Simulation summary

silver(III) oxide [Fdd2], neutral point defect $\mathrm{V_{Ag}}$, 30-site supercell
functional: DFT (PBE)
average nearest-neighbor outward relaxation at the defect site: -0.030 Å
max. displacement of host atoms: 0.341 Å